Simulation summary

r2SCAN-D4/SMD//B3LYP-D4 with no outer waters run on aqueous conversion of [Ti(HPO4)(OH)3(H2O)2]⁻ (distorted octahedral, singlet, ligand bound by 1 phosphoryl O, protonated at phosphoryl O) to [Ti(HPO4)(OH)3]⁻ (trigonal bipyramidal, singlet, ligand bound by 2 phosphoryl O, protonated at phosphoryl O), balanced by liquid water; ligand, in any protonation state: phosphate (remark: not checked against measurements) finished: standard Gibbs energy change at 25 °C = -6.0 kJ mol⁻¹
r2SCAN+rVV10 run on a-Ta2O5 with a surface OH coverage of 4.7 per nm², reaction O-H* + MoCl5 → O-MoCl4* + HCl at a full inhibitor layer of ethanol (bound by EtOH + OH* → C2H5O* + H2O; 4.7 per nm²), less one molecule per cell,, slab cell with a surface area of 1.27 nm² (remark: not checked against measurements; a surface atom is drawn up, over an unknown barrier; one patch of a glass that a learned potential made; the slab has a lower form; the top may be a constrained point on the way into the layer) finished: TS energy relative to separated reactants = -0.16 eV, ETS(inhibited) − ETS(uninhibited), each at its best site = 1.99 eV
DD-r2SCAN run on Ge, Ir on a lattice site, μ_tot(q = +1) = 0 μB, μ_tot(q = 0) = 1 μB (remark: from an extrapolated curve; such barriers missed their lab check, and real ones can be far lower) finished: classical activation energy for hole capture at charge 0, from the CC diagram = 0.13 eV
scalar-relativistic CCSD(T) run on single gas-phase pair of neutral Zn and Cd atoms, lowest state found, head-on (180° c.m. scattering), c.m. energies (remark: not checked against measurements) finished: r_min at 1 eV = 2.284 Å, r_min at 3 eV = 1.980 Å, r_min at 10 eV = 1.661 Å, r_min at 30 eV = 1.390 Å, r_min at 100 eV = 1.115 Å
LC-ωPBE-D3(BJ)/SMD//B3LYP-D4 run on neutral aqueous hydrolysis of Al(OH)2(H2O)–NHAl(OH)2(H2O) (a cluster mimicking AlN) at the Al–N bond, hydrolyzed in pure water, 3 more waters included explicitly (remark: this method missed its lab check; the metal has fewer neighbors than in many solids, so may react far more easily than its film; the metal may hold too few waters; ωB97M-V's barriers on metals are below measured ones; forms with a further bridge, which can be much lower, were left out) finished: Gibbs free energy of activation ΔG‡ at 25 °C for the greatest climb from the reactants or any previously reached minimum = 65.4 kJ mol⁻¹, log10 of the per-bond transition state theory rate in s⁻¹ at 25 °C in pure H2O = 1.3
ωB97M-V//ωB97X-D3(BJ) run on gaseous MoCl2(NCMe), name: (acetonitrile)dichloromolybdenum finished: spin multiplicity of the ground state = 3
r2SCAN+rVV10 run on single Cd adatom on a free-standing pristine 1H-MoTe2 monolayer, in its adsorbed configuration finished: QB(Cd) = 0.05 e, m_Hirshfeld(Cd) = 0.00 μB, total spin magnetic moment = 0 μB, nearest-neighbour Cd–Te distance = 3.62 Å
DFT-LDA run on wurtzite AlN co-doped with Sr (8.33% of cation sites) and Zr (8.33% of cation sites), 0 GPa, Al40Sr4Zr4N48 quasirandom supercell, single configuration, one polar domain (remark: not checked against measurements) finished: stiffness matrix element C11 = 307 GPa, stiffness matrix element C12 = 137 GPa, stiffness matrix element C13 = 117 GPa, stiffness matrix element C33 = 283 GPa, stiffness matrix element C44 = 89 GPa
rev-vdW-DF2//r2SCAN+rVV10 run on GaN(0001)-(2×2) with N_ad atoms on an otherwise H-covered surface, reaction CH3* + H* → CH4(g) (recombinative desorption) at an adatom and the nearest rest atom (N-CH3 and Ga-H), lateral cell area of 1.05 nm² (remark: r2SCAN+rVV10 missed its lab check on barriers; a spin crossing wasn't calculated; its electronic state is in doubt) finished: activation energy barrier (Ea) = 3.84 eV, barrier for the back reaction of the adsorbed products = 2.28 eV
r2SCAN+rVV10 run on orthorhombic antipolar HfO2 (space group No. 61, Pbca) containing nickel on 3.12% of its cation sites and charge-balancing oxygen vacancies on 1.56% of its O sites, 0 GPa, Hf31NiO63 quasirandom supercell, single configuration finished: volume per cation = 32.88 Å³, net spin magnetic moment of the simulation cell, parallel initial spins = 2 μB
scalar-relativistic MP2 run on single gas-phase pair of neutral Ti and Se atoms, ΔE = E_pair − ΣE_atom, lowest electronic state identified (remark: not checked against measurements; less sure, as one determinant describes the pair poorly) finished: interaction energy at a separation of 1.1 Å = 71.80 eV
LAK + Boltzmann transport with a constant mean free path run on beta-WP2, r2SCAN-relaxed structure, a < c < b (remark: the same calculation in r2SCAN missed its lab check; a component's sign depends on the scattering that is assumed; so anisotropic that a polycrystal's value can lie far from the mean) finished: ordinary Hall coefficient for B ∥ a and ωcτ ≪ 1 at 295 K (RH < 0 for electrons) = -4.97 ×10⁻¹⁰ m³/C, ordinary RH (B ∥ b, B → 0, 295 K) = 4.29 ×10⁻¹⁰ m³/C, low-field ordinary Hall coeff. (295 K, B ∥ c, n-type negative) = -19.0 ×10⁻¹⁰ m³/C, directionally averaged low-field Hall coefficient R0 at T = 295 K = -6.57 ×10⁻¹⁰ m³/C
PBE0-D3(BJ)/SMD//B3LYP-D4 with 12 explicit outer waters run on reaction [Hg(H2O)6]²⁺ + NH3 ⇌ [Hg(NH3)(H2O)5]²⁺ + H2O in aqueous solution (remark: the same calculation in ωB97M-V/SMD missed its lab check; the method's mean absolute error on like measurements is 2.2 log units) finished: log10 of the complex formation constant at 25 °C = 10.5
RPBE on rescaled rev-vdW-DF2 geometries run on Sc_Si defect 4.9 Å beneath the Ni/Si-terminated (111) surface of NiSi, axes chosen so that b < a < c (remark: the same calculation in rev-vdW-DF2 missed its lab check on pure metals) finished: substitution energy of Sc for Si relative to bulk Sc and bulk Si = 0.10 eV
r2SCAN-D4//ωB97X-D3(BJ) run on gas-phase dissociative ionization e⁻ + pyrrolidine → C4H8N⁺ (SMILES [CH]1CCCN1) + H + 2 e⁻ finished: 0 K thermochemical limit for the reaction = 8.98 eV
RPBE at r2SCAN's lattice run on bixbyite In2O3 [Ia-3], interstitial N, charge +3, C2 symmetry finished: average N–O bond length over 2 bonds to the defect N = 1.282 Å
DFT (r2SCAN) run on CsCl-type RuAl(110) / about 5 Å of melt-quenched TiN / CsCl-type RuAl(110) junction, minimum-energy sample out of 3 small ones, bottom layer first, close-packed directions ∥ (remark: a learned potential made the glass; the film has reacted with the leads) finished: mean Bader charge of the interlayer's Ti atoms = 1.74 e, mean Bader charge of the interlayer's N atoms = -1.65 e
r2SCAN with half a core hole run on amorphous InGaZnO4, O atom (neighbours Ga at 1.93 Å (which has 4 O), Zn at 1.98 Å (5 O), Zn at 2.14 Å (4 O), In at 2.15 Å (6 O)), defect-free, quenched sample 3, 1 eV broadening, energy scale calibrated to ZnO's measured peak (remark: such values missed their lab check; a learned potential made the glass) finished: oxygen K-edge photoabsorption onset (defined by σ reaching 0.25 Mb) = 532.42 eV, O K-edge XAS centroid (528–548 eV) = 538.62 eV, O K-edge XANES peak energy (peak 1 of 3) = 534.8 eV, position of the 2nd of 3 oxygen K-edge absorption peaks = 539.2 eV, photon energy at the 3rd of 3 O K-edge absorption maxima = 544.6 eV
r2SCAN+rVV10 run on wurtzite AlN co-doped with Ca (8.33% of cation sites) and Ta (4.17% of cation sites), 0 GPa, Al42Ca4Ta2N48 quasirandom supercell, single configuration finished: average Born dynamical charge of N transverse to the c axis = -2.58 e, average Born effective charge of N, ∥ c = -2.74 e
DD-PBE0 run on interstitial O in amorphous In-Zn oxide (In:Zn = 1:2), at a site where it rests at charge 0 as a peroxide ion, with O bonded to Zn at 1.95 Å, Zn at 2.30 Å, In at 2.31 Å, and O bonded to Zn at 1.93 Å, Zn at 2.11 Å, Zn at 2.41 Å (remark: a learned potential made the glass; not checked against measurements, and a related check on crystals missed; a single hole may be bound too weakly; one site in one model) finished: acceptor level (0/-) below Ec = 0.57 eV, double acceptor level (-/2-) below Ec = 1.13 eV, acceptor level (0/-) above Ev = 2.14 eV, double acceptor level (-/2-) above Ev = 1.58 eV
HSE06-D3(BJ)//r2SCAN+rVV10 run on hydroxylated (101) surface of α-cristobalite SiO2, 4.9 OH nm⁻², all single silanols, reaction O-H* + SiMe3(NC4H8) → O-SiMe3* + pyrrolidine (first ligand exchange), lateral cell area of 1.63 nm² (remark: not checked against measurements; the by-product is still bonded) finished: reaction energy excluding product desorption (separated reactants to adsorbed products) = -0.61 eV
a collision-limit estimate on r2SCAN-D4//PBE0-D3(BJ) run on gas-phase reaction CrBr2 → CrBr + Br (remark: not checked against measurements) finished: log10 of an upper bound on the high-pressure rate constant in s⁻¹ at 200 °C = -18.8, log10 of an upper bound on the high-pressure rate constant in s⁻¹ at 300 °C = -12.8, log10 of an upper bound on the high-pressure rate constant in s⁻¹ at 400 °C = -8.6
r2SCAN+rVV10 run on adsorbate-free Ge(001)-(2×1), neutral Sb atom on Ge's site, lateral cell area of 1.28 nm² (remark: this method missed its lab check) finished: E_seg(9→6), negative = favourable = -0.18 eV
r2SCAN with semicore states run on amorphous phase of In-Ga-Zn-O with 10:1:1 cation stoichiometry, In atom (bonded to 6 O at 2.13 to 2.26 Å), undefected host, quenched structure no. 1 (remark: such values missed their lab check, which had only other elements; a learned potential made the glass) finished: ¹¹⁵In C_Q = 157 MHz
ωB97M-V//ωB97X-D3(BJ) run on loss of Br⁻ from gaseous GaFBr2⁻ to give GaFBr (remark: not checked against measurements) finished: dissociation energy (T = 0 K) = 2.16 eV
hybrid DFT (HSE06) run on monoclinic ordered Sc0.125Al0.875N [Cm], Be atom occupying an Al lattice site, ordered alloy, Wyckoff position 2a, coordinated by 4 N at an average distance of 1.91 Å (remark: not checked against measurements) finished: emission FWHM at 300 K for electron capture in charge state 0 = 0.61 eV
r2SCAN+rVV10 run on antipolar Pbca phase of HfO2 with 6.25% Ce substitution on the cation sublattice, film constrained in plane to the (001) net of the polar phase, biaxially strained by -1%, own lowest-energy orientation, alloy modeled by one Hf30Ce2O64 SQS finished: volume per cation = 33.11 Å³, (σxx + σyy)/2 with z along the plane normal, tensile positive = -3.3 GPa
B2GP-PLYP-D3(BJ)//ωB97X-D3(BJ) run on the gas-phase dissociative ionization e⁻ + SiF2(NEt2) → SiF2⁺ + NEt2 + 2 e⁻ (remark: not checked against measurements) finished: 0 K thermochemical limit for the reaction = 12.72 eV
rev-vdW-DF2 run on bilayer of MoSSe (Se-Mo-S from the bottom) on MoSSe (S-Mo-Se from the bottom) midway between AbA BcB and AbA CaC stacking, registry given bottom first, anions in caps (remark: not checked against measurements; sensitive to the choice of valence shells) finished: energy difference ΔE with respect to the AbA BcB stacking order = 15.15 meV per unit cell, van der Waals gap (distance between facing atomic planes) = 3.325 Å
DD-RSH-CAM run on tetragonal ordered Ge0.25Si0.75 [P-4m2], Er atom occupying a Ge lattice site, alloy with an ordered atomic arrangement (remark: this method missed its lab check) finished: highest stable charge state = 1 e, lowest value of q among the stable charge states = -1 e
RPBE//rev-vdW-DF2 run on H elimination from cyclo[CH2CH2CH2CHCH2CH2CHCH]* on Ir(111) to give cod* + H*, cod: 1,5-cyclooctadiene finished: barrier height from the adsorbed reactant to the transition state = 0.79 eV
RPBE-D3//r2SCAN+rVV10 run on CO on Si(100)-(2×1) bearing an OH–H pair on every dimer in the same-side (non-alternating) arrangement along the row, coverage 0.85 per nm², reacted: its C on 2 Si, inserted into a surface bond, and in the surface 1 Si-Si bond opened (remark: not checked against measurements; other products may be lower) finished: reactive adsorption energy from the gas (negative if exothermic) = -0.32 eV